{"compound": "orthorhombic CuSn4", "space_group": "Ccce, orthorhombic", "method": "PBE+D3(BJ)", "N(E) within ~0.2 eV of E_F [states/eV per atom]": 0.466}
{"compound": "hexagonal CoCu", "space_group": "P-6m2, hexagonal", "method": "PW91", "N(E) within ~0.2 eV of E_F [states/eV per atom]": 1.064, "average band velocity magnitude at E_F [10⁵ m/s]": 2.987, "spin polarization near E_F [%]": -66.95, "largest single-site spin moment (m_max) [μB]": 1.514}
{"compound": "fcc Al(110)", "system": "8.5 Å thick film", "method": "DFT-PBEsol", "remark": "doubtful", "N(E) within ~0.2 eV of E_F [states/eV per atom]": 0.538}
{"compound": "ε-Fe(0001)", "system": "15.4 Å thick film", "method": "DFT-PBEsol", "remark": "doubtful", "N(E) within ~0.2 eV of E_F [states/eV per atom]": 1.438}
{"compound": "orthorhombic MoB4", "space_group": "Immm, orthorhombic", "method": "DFT-PBEsol", "N(E) within ~0.2 eV of E_F [states/eV per atom]": 0.080, "G_VRH [GPa]": 252.8, "modulus of elasticity (Hill average) [GPa]": 588.4}
{"compound": "rhombohedral Cd2SSe", "space_group": "R-3m, rhombohedral", "method": "DFT-PBE", "remark": "doubtful", "N(E) within ~0.2 eV of E_F [states/eV per atom]": 0.110}
{"compound": "Cu3Au-type NaPb3", "method": "DFT-PBEsol", "N(E) within ~0.2 eV of E_F [states/eV per atom]": 0.505}
{"compound": "monoclinic Hf3SSe3Te2", "space_group": "Cm, monoclinic", "system": "two-dimensional (2D) nanosheet, 2 ML", "method": "rev-vdW-DF2", "N(E) within ~0.2 eV of E_F [states/eV per atom]": 0.172}
{"compound": "orthorhombic Ta3CN2(010)", "space_group": "Amm2, orthorhombic", "system": "13.5 Å thick film", "method": "WC", "N(E) within ~0.2 eV of E_F [states/eV per atom]": 0.386}
{"compound": "orthorhombic TiSi(010)", "space_group": "Cmmm, orthorhombic", "system": "4.1 Å thick film", "method": "PW91", "N(E) within ~0.2 eV of E_F [states/eV per atom]": 0.508}
{"compound": "Fe3Sn", "system": "(0001) film, about 8 Å thick", "method": "DFT-r2SCAN", "N(E) within ~0.2 eV of E_F [states/eV per atom]": 0.808, "spin polarization near E_F [%]": -58.49, "largest single-site spin moment (m_max) [μB]": 2.812}
{"compound": "HfCr2", "space_group": "P63/mmc", "system": "(10-10) surface, 13.0 Å film", "method": "DFT-PBEsol", "N(E) within ~0.2 eV of E_F [states/eV per atom]": 1.020}
{"compound": "Sn", "system": "slab cut parallel to the (100) plane, t ≈ 9 Å, outermost Sn atoms replaced with Ge", "method": "DFT-PBEsol", "N(E) within ~0.2 eV of E_F [states/eV per atom]": 0.546}
{"compound": "B2 LiAg(110)", "system": "9.0 Å thick film", "method": "DFT-PBE", "N(E) within ~0.2 eV of E_F [states/eV per atom]": 0.323}
{"compound": "tetragonal Zr2CN(110)", "space_group": "P4/mmm, tetragonal", "system": "11.5 Å thick film", "method": "DFT-PBEsol", "N(E) within ~0.2 eV of E_F [states/eV per atom]": 0.243}
{"compound": "rhombohedral Cu4Al(10-11)", "space_group": "R-3m, rhombohedral", "system": "4.5 Å thick film", "method": "DFT-PBEsol", "N(E) within ~0.2 eV of E_F [states/eV per atom]": 0.329}